Computed values

Within GW (G0W0 from r2SCAN), Sn3MgO4 (space group No. 99) is found to have a theoretical lowest direct bandgap of 1.865 eV. Within DFT (r2SCAN), La2Te2HF (space group P-6m2) is found to have a theoretical lowest direct bandgap of 2.002 eV. Within SCAN+rVV10, calcium indium oxide (CaIn2O4) (space group No. 166) (lattice parameters set to SrIn2O4 values) is found to have a theoretical lowest direct bandgap of 1.028 eV. As measured, unstrained CaIn2O4 (Pnma) has a band gap of 3.2 eV (powder, approximate, RuO2-loaded photocatalyst). GeBi2Sb2Te7 (space group No. 156) was studied in PBE0@PBE, where its theoretical lowest direct bandgap equals 1.176 eV. ZnHgSSe (space group No. 160) ((0001) biaxial strain, ε = -3%) was studied in PBE0, where its theoretical lowest direct bandgap equals 1.264 eV. Al2O6BrCl (space group R3m) (on the lattice of Tl2O6BrCl) was studied in DFT-PBEsol, where its theoretical lowest direct bandgap equals 1.844 eV. Within DD-r2SCANH, sodium aluminum double tungstate (NaAlW2O8) (space group No. 164) is found to have a theoretical lowest direct bandgap of 8.016 eV and an optical transition energy (median) of 12.10 eV. GaAgCl3Br (space group No. 1) was studied in DD-PBE0, where its theoretical lowest direct bandgap equals 5.932 eV. Within GLLB-SC, RbTe (space group P-62m) is found to have a theoretical lowest direct bandgap of 1.907 eV. Within hybrid DFT (HSE06), LuCuO2 (space group R-3m) is found to have a theoretical lowest direct bandgap of 4.121 eV. Within GW (G0W0 from HSE06), CsCl-type caesium bromide is found to have a theoretical lowest direct bandgap of 7.182 eV. Experiment gives CsBr (Pm-3m) a band gap of 7.3 eV. barium titanium trisulfide (BaTiS3) (space group No. 221) was studied in hybrid DFT (HSE06) (remark: doubtful), where its theoretical lowest direct bandgap equals 0.725 eV. Experimentally, BaTiS3 (hexagonal, P63cm) has a band gap of 0.3 eV (approximate value). GaAlBP3 (space group Cm) (on the lattice of GaAlBAs3) was studied in evGW@r2SCAN, where its theoretical lowest direct bandgap equals 2.370 eV. Within N12-SX, Cd4Zn4Se7Te (space group Pmm2) (+3% shear strain between [001] and [100]) is found to have a theoretical lowest direct bandgap of 1.616 eV. cubic cadmium(II) selenide (space group No. 216) was studied in GW (G0W0 from PBE), where its theoretical lowest direct bandgap equals 1.266 eV. As measured, CdSe (F-43m) has a band gap of 1.7 eV (sphalerite, 300 K, direct). zinc monosulfide (ZnS) (space group No. 186) was studied in hybrid DFT (HSE06), where its theoretical lowest direct bandgap equals 3.315 eV. Experimentally, ZnS (zincblende, F-43m) has a band gap of 3.68 eV (300 K). Sr3BaO8 (space group No. 69) (-1% axial strain in the [001] direction) was studied in DFT-PBEsol, where its theoretical lowest direct bandgap equals 2.062 eV. Within DD-PBE0, Ta2ScLuO8 (space group No. 3) is found to have a theoretical lowest direct bandgap of 6.066 eV. Cd2SrBr6 (space group No. 12) was studied in LC-ωPBE, where its theoretical lowest direct bandgap equals 9.102 eV. alpha-PbO2 (space group Pbcn) (at 8 GPa) was studied in DFT-PBEsol (remark: doubtful: the gap is so narrow that the bands may be crossed or inverted), where its theoretical lowest direct bandgap equals 0.062 eV. Within GW (G0W0 from r2SCAN), C20H14N4 (space group No. 2) (3 GPa) is found to have a theoretical lowest direct bandgap of 3.560 eV. CH3SiNO (space group No. 62) ((001) biaxial strain, ε = +1%) was studied in HSE06+D3, where its theoretical lowest direct bandgap equals 7.214 eV, its E_strained − E_unstrained equals 0.143 meV per atom and its ⟨σ_∥⟩ (tension positive) equals 0.136 GPa. Within HSE06+D3(BJ), Si2H7N3O2 (space group No. 2) is found to have a theoretical lowest direct bandgap of 5.185 eV. Within hybrid DFT (HSE06), TiCu2Se2Te (space group No. 44) ((001) biaxial strain, ε = -1.5%) is found to have a theoretical lowest direct bandgap of 1.414 eV, an E_strained − E_unstrained of 2.498 meV per atom and a ⟨σ_∥⟩ (tension positive) of -0.848 GPa.